| Compound | System | Method | Remark | Result |
|---|---|---|---|---|
| interstitial O in amorphous InGaZnO4 | at a site where it rests at charge 0 as a peroxide ion, with O bonded to Ga at 1.99 Å, Zn at 2.06 Å, In at 2.30 Å, and O bonded to Zn at 1.99 Å, Zn at 2.20 Å | HISS | a learned potential made the glass; not checked against measurements, and a related check on crystals missed; a single hole may be bound too weakly; one site in one model | transition level ε(0/-) measured down from the CBM 1.23 eV; transition level ε(-/2-) measured down from the CBM 2.26 eV; transition level ε(0/-) measured from the VBM 2.04 eV; transition level ε(-/2-) measured from the VBM 1.01 eV |
| Pca2₁ HfO2 with 6.25% Be on cation sites, compensated by vacancies on 3.12% of O sites | cell and ions relaxed to zero stress, single Hf30Be2O62 SQS cell, single-domain state, 1 along the long axis, 3 along P measured from the fluorite phase | DFT (LDA) | not checked against measurements | piezoelectric tensor component e33 -1.19 C/m2; piezoelectric tensor component e31 -0.97 C/m2; piezoelectric tensor component e32 -1.11 C/m2; piezoelectric tensor component e15 0.05 C/m2; piezoelectric tensor component e24 0.81 C/m2 |